Calculated properties

[Sn(C2H9N2)(OH)(H2O)3]2+ in water, roughly square pyramidal, singlet, ligand bound by 1 amine N, protonated at amine N; ligand, in any protonation state: ethylenediamine by ωB97M-V/SMD//B3LYP-D4 with no outer waters => intrinsic atomic orbital partial charge on tin 1.10 e, intrinsic atomic orbital charge on the ethylenediamine ligand 1.12 e, mean q_IAO per H₂O ligand 0.10 e, hydroxide ligand IAO charge -0.53 e, max q_IAO(H) 0.427 e
transfer of CO from adsorbed Rh(CO) to the Rh(100) surface, leaving a Rh adatom by r2SCAN+rVV10//rev-vdW-DF2 (remark: this method puts whole depositions too far uphill) => ΔE_rxn (species adsorbed separately) -0.09 eV
the reaction Ir(EtCp)(cod)* + O* → Ir(cyclo[CCH2CH2CHCHCH2CH2CH])(EtCp)* + OH* on Ir(111) precovered with 5.0 O per nm², 1.61 nm² cell, cod: 1,5-cyclooctadiene by r2SCAN+rVV10//rev-vdW-DF2 (remark: the same calculation in rev-vdW-DF2 missed its lab check on clean surfaces' barriers; a lower path, on which other bonds change too, may exist; only an estimate, as no saddle converged) => activation energy relative to the separately adsorbed reactants 0.90 eV
Al3Nb (I4/mmm), Zn dissolved, chemical potentials bounded by the elemental phases or spontaneous vacancy formation, competing compounds not considered by PBEsol on r2SCAN geometries (remark: the same calculation in r2SCAN missed its lab check) => activation energy for Al-vacancy-mediated diffusion at equilibrium under Nb-rich conditions, referenced to the most stable site 2.88 eV, equilibrium activation energy Q for diffusion via Al vacancies in the Al-rich limit, measured from its lowest-energy site 3.44 eV
alpha-cristobalite SiO2 (101) surface, single silanol coverage 4.9 /nm², reaction O-VCl3* + H2O + H2O → O-VCl2(OH)* + HCl + H2O (co-reactant's ligand exchange; following O-H* + VCl4 → O-VCl3* + HCl; the grafted V is bonded to one O and one OH of the surface), 1.63 nm² surface cell by r2SCAN+rVV10 => ZPE shift of the forward reaction barrier, from the adsorbed state -0.14 eV, ZPE(TS) − ZPE(separated reactants) 0.07 eV, zero-point correction to the co-adsorption energy of both molecules before reaction 0.21 eV, ΔZPE of reaction (separated reactants → separated products) -0.05 eV
a free-standing (001) film of 6 cation layers cut from polar orthorhombic (Pca21) ZrO2, polar axis c, 1×2 cell, with 2 × (OH⁻ added on the positive face and H⁺ added on the negative face), doped with 1 La for Zr and 1 interstitial H per 53 Å² cell, dopants in the outermost cation layer at the polarization's negative face by one-shot HSE06 on r2SCAN+rVV10 orbitals and geometries (remark: the same calculation in r2SCAN+rVV10 missed its lab check; includes a rearrangement of a face with the dopants in the middle) => E_seg(La) relative to mid-slab sites (negative if the segregated site is preferred) -1.939 eV per La
clean (010)-oriented β-Ga2O3 slab, reaction Ga(dmae)3* + 3 H* (on O) → Ga vacancy holding 3 H + Ga(dmae)3(g) (dmae = 2-dimethylaminoethoxide) at a top Ga atom (originally bonded to 3 O), 1.37 nm² surface cell by HSE06-D3(BJ)//r2SCAN+rVV10 (remark: not checked against measurements; a state may be metastable; crowded by its periodic images; the surface is metastable, as it has a lower form) => energy cost of releasing the etch product from the surface into the gas phase 5.04 eV
CN4Si2 (Aea2), point defect Li(C) by r2SCAN (remark: this charge state isn't settled) => Li local moment for q = +2 (PAW sphere) 0.02 Bohr magnetons, Li local moment for q = 0 (PAW sphere) -0.01 Bohr magnetons
monoclinic O2Zr (P2_1/c), La(Zr)-Y(Zr) pair, charge 0, atom: O with 2 Zr at 2.00 to 2.12 Å and 1 La at 2.23 Å, 2.2 Å from the defect by HSE06 ΔSCF on r2SCAN geometries (remark: such values missed their lab check) => oxygen 1s core-electron binding energy minus its value at the same site in the defect-free lattice -0.30 eV, O 1s core-level binding energy shift relative to the average over O sites in the perfect crystal -0.55 eV
decomposition of surface-bound RuCl2(CO)3 to surface-bound RuCl(CO)3 and Cl on Ru(0001) with 3.9 coadsorbed C2H5 per nm², surface cell area 1.02 nm² by harmonic transition-state theory on rev-vdW-DF2 (remark: this method missed its lab check on clean surfaces' barriers; the saddle has no imaginary mode on a rigid slab; the layer rearranges into a higher form than its reference, and a lower one may exist; may be too fast, as any rise to the separated fragments isn't counted) => base-10 logarithm of the forward reaction rate constant in s⁻¹ at 200 °C 8.8, base-10 logarithm of the forward reaction rate constant in s⁻¹ at 300 °C 9.4, base-10 logarithm of the forward reaction rate constant in s⁻¹ at 400 °C 9.8, log10 γ (reaction probability per gas-phase collision with the surface, no blocking by the layer, 300 °C) 0.0
bare Co(0001), C atom (bonded to 2 H and 2 C; one of 2 alike) of intact adsorbed butanal, coverage 1.19 per nm² by PBEsol ΔSCF on r2SCAN+rVV10 geometries (remark: its lab check passed, but had no case like this; the hole is probably overscreened in this small cell; a charge-transfer final state, so the main line may lie higher) => BE(C 1s) relative to the Fermi edge with single-line experimental calibration 284.92 eV
surface reaction Al(CH3CH(CH2)CH3)3(ads) + NiCl2(ads) → Al(CH3CH(CH2)CH3)3Cl(ads) + NiCl(ads) on Al-terminated Ni2Al3(10-11) by r2SCAN+rVV10//rev-vdW-DF2 (remark: this method puts whole depositions too far uphill) => ΔE_rxn (species adsorbed separately) 0.06 eV
bare InAs(110), band of the Hf-Cl stretch of Cl bonded to Hf (the higher in wavenumber of 2 such; one mode per cell) at the reacting site after the step HfCl4 → HfCl3* + Cl*, cell area 1.6 nm² by rev-vdW-DF2 (remark: not checked against measurements; the product may have lower forms) => IR band intensity per simulation cell (electric field along the surface normal) 24 km/mol
O interface diffusion at the Mo(110) ∥ TaN(0001) CSL interface (WC-type TaN, N termination), domain-matched at 15:14 surface unit cells, 0.4° twist, TaN carrying strains of 1.4% and -0.7% by r2SCAN (remark: this method missed its lab check; an idealized interface) => energy penalty for substitutional occupancy by O relative to its most stable state there 0.92 eV
3C-SiC (F-43m), Cu on Si's site, 3C polytype, charge -2, spin 1/2, about C1 symmetry, nucleus: Si with 4 C at 1.83 to 1.91 Å, 3.05 Å from the atom with the most spin by HSE06 (remark: the isotropic part lacks core polarization) => ²⁹Si isotropic hf coupling (A_xx + A_yy + A_zz)/3 8.46 MHz, axial component b of the ²⁹Si hyperfine tensor (A∥ = a + 2b) -0.49 MHz
the reaction CH3CHCH2* → CH2CHCH2* + H* on Al/Co-terminated CoAl(110) precovered with 6.6 AlCl per nm², 0.91 nm² cell by optB88-vdW//rev-vdW-DF2 (remark: not checked against measurements; an adsorbed state may be short-lived) => ΔE_rxn (species adsorbed separately) 0.33 eV
Ga on Al's site near the interface of amorphous Al2O3 on amorphous InGa3Zn2O8, 5.1 Å into the amorphous Al2O3 from interface 1, at a site bonded to 6 O by r2SCAN (remark: one site in one model; one charge is only metastable; the glass itself may hold the carrier; the same calculation in HSE06 missed its lab check) => +1/0 CTL referenced to the VBM of amorphous InGa3Zn2O8 0.23 eV
AlN(0001) surface with hydrogen adatoms, reaction GaCl(g) + H* → GaHCl* (insertion in a surface bond) at a surface Al atom, 75% H coverage of the top-layer atoms, lateral cell area 1.00 nm² by transition-state theory on RPBE//r2SCAN+rVV10 (remark: not checked against measurements; a lower path may exist; other bonds change too) => log10 of the gas-surface reaction rate in s⁻¹ per free site at a reactant gas pressure of 1 Torr and 1100 °C -1.6, log10 of the gas-surface reaction rate in s⁻¹ per free site at a reactant gas pressure of 1 Torr and 1350 °C -1.0, log10 of the gas-surface reaction rate in s⁻¹ per free site at a reactant gas pressure of 1 Torr and 1600 °C -0.6
anatase O2Ti (I4_1/amd), vanadium replacing Ti, charge -1, spin 1, about C2v symmetry, nucleus: Ti with 6 O at 1.88 to 1.99 Å, 3.75 Å from the atom with the most spin, mean of 2 alike by r2SCAN on HSE06 geometries (remark: not checked against measurements) => ⁴⁷Ti QCC -9.15 MHz
clean (-111)-oriented monoclinic HfO2 surface, C atom (in C4H10Ga; bonded to 2 H, C and Ga; one of 2 alike) of the adsorbed product of the step GaEt3 → GaEt2* + Et*, at a coverage of 0.76/nm² by HSE06 ΔSCF on r2SCAN+rVV10 geometries (remark: not checked against measurements; the product may have lower forms) => core-level C 1s binding-energy shift relative to C bonded to 2 H, C and Ga in gaseous GaEt3 -0.47 eV
interstitially incorporated Rh in amorphous Ga2O3, in the +2 charge state, mean over the most stable site of each cell by r2SCAN (remark: this method missed its lab check; a learned potential made the glass) => d_min(Rh–X), X = any neighbouring atom 1.94 Å
intermediate in the aqueous cleavage of the Si-O bond of Si(CH2SiH3)(OH)2-OSiH3 (a cluster model of a low-k film or a silane's monolayer) by water (helped by H3PO4), 3 further explicit waters, etchant at 1 mol/L, associative path; at this point: adduct by B3LYP-D4/C-PCM => Si-O bond distance (bond to the leaving group) 1.908 Å
Cu (Fm-3m), Br adatom on the (100) surface, Br bound to 1 terrace Cu midway between steps, Br–Br spacing 7.6 Å parallel to the steps, which run along [011] between 11.4 Å terraces on non-reconstructed vicinal (9 -1 1) by PBEsol => vertical distance above the unrelaxed terrace plane 2.26 Å, closest Br-Cu contact 2.28 Å
interstitial O defect in the near-interface region of a SiO2/4H-SiC(1-100) stack, in 4H-SiC at 0.0 Å from interface 2, charge-dependent bonding: 1 C + 1 Si (+1), 2 Si (-2) by HSE06 (remark: one site in one model; the defect moves or rebonds away from this site; this method missed its lab check; includes rebonding) => mass-weighted displacement ΔQ between charge states 0 and -2 12.2 amu^½ Å